Calculated properties

- La₂Ni₂O₅ (lanthanum nickel oxide) (space group C2/c, No. 15), Au substitutional on Ni (6-fold site), 1 in 8: r2SCAN maximum local spin moment 1.623 Bohr magnetons
- Zr-Rh compound ZrRh₂ (space group Pnma, No. 62), (100) slab, 11.1 Å film: HSE06 calculated band gap 0.00 eV